rev-vdW-DF2 run on Ti3Sn (space group Pm-3n) (remark: doubtful: the average over energy may be far from the value at the Fermi level itself, and can even change the other way) finished: density of states within about 0.2 eV of the Fermi level = 1.692 states/eV per atom
DFT-r2SCAN run on La2Ru2GeSi (space group P4mm, tetragonal), P = 4 GPa finished: density of states within about 0.2 eV of the Fermi level = 0.730 states/eV per atom
DFT (LDA) run on Nb-Au compound NbAu (space group Pmma, orthorhombic) finished: density of states within about 0.2 eV of the Fermi level = 0.731 states/eV per atom
DFT-PBEsol run on titanium arsenide (space group P6_3/mmc, hexagonal), uniaxial [11-20] strain of +1.5% finished: density of states within about 0.2 eV of the Fermi level = 0.432 states/eV per atom, energy relative to the unstrained cell = 1.719 meV/atom, uniaxial stress, positive in tension = 2.150 GPa
PBEsol+D3 run on In4BSb5 (space group Imm2) finished: density of states within about 0.2 eV of the Fermi level = 0.048 states/eV per atom
DFT-r2SCAN run on VMn3Ge2C2 (space group P3m1, trigonal) finished: density of states within about 0.2 eV of the Fermi level = 0.312 states/eV per atom, spin polarisation near the Fermi level = -47.53 %, largest spin moment on one atom = 2.384 μB
MVS run on hafnium zirconium boride HfZrB4 (space group Pmmm, orthorhombic) finished: density of states within about 0.2 eV of the Fermi level = 0.086 states/eV per atom
DFT (LDA) run on Al4N3P (space group P3m1, trigonal) finished: density of states within about 0.2 eV of the Fermi level = 0.068 states/eV per atom
WC run on ErPtBi (space group F-43m), on the lattice of ErPtSb finished: density of states within about 0.2 eV of the Fermi level = 5.901 states/eV per atom, mean Fermi velocity = 0.381 10⁵ m/s, spin polarisation near the Fermi level = -94.76 %, largest spin moment on one atom = 2.591 μB
PBEsol+SOC run on europium cobalt phosphide EuCo2P2 (space group I4/mmm, tetragonal) finished: density of states within about 0.2 eV of the Fermi level = 1.190 states/eV per atom, largest spin moment on one atom = 6.349 μB, largest orbital moment on one atom, in size = 0.454 μB
DFT-r2SCAN run on Ti-Ag-Zn-Ga compound TiAgZnGa (space group Pmmm, orthorhombic) finished: density of states within about 0.2 eV of the Fermi level = 0.556 states/eV per atom, mean Fermi velocity = 4.381 10⁵ m/s, Drude plasma energy (mean over directions) = 4.532 eV, resistivity times mean free path, ρλ (mean over directions) = 12.46 10⁻¹⁶ Ω m²
DFT-r2SCAN run on VAu (space group Pmma), on the lattice of VPt finished: density of states within about 0.2 eV of the Fermi level = 0.907 states/eV per atom, mean Fermi velocity = 2.985 10⁵ m/s
r2SCAN+rVV10 run on L12 ZrPt3, under biaxial strain of -0.75% in the (001) plane finished: density of states within about 0.2 eV of the Fermi level = 0.139 states/eV per atom, energy relative to the unstrained cell = 2.193 meV/atom, mean in-plane stress, positive in tension = -2.932 GPa
DFT-r2SCAN run on vanadium titanium germanide VTiGe4 (space group C2/m, monoclinic) finished: density of states within about 0.2 eV of the Fermi level = 0.525 states/eV per atom
r2SCAN+rVV10 run on NiWP2 (space group P63/mmc) finished: density of states within about 0.2 eV of the Fermi level = 0.234 states/eV per atom
DFT (LDA) run on Ti-Pt-Cu-Al compound TiPtCuAl (space group F-43m, cubic) finished: density of states within about 0.2 eV of the Fermi level = 0.391 states/eV per atom, mean Fermi velocity = 2.608 10⁵ m/s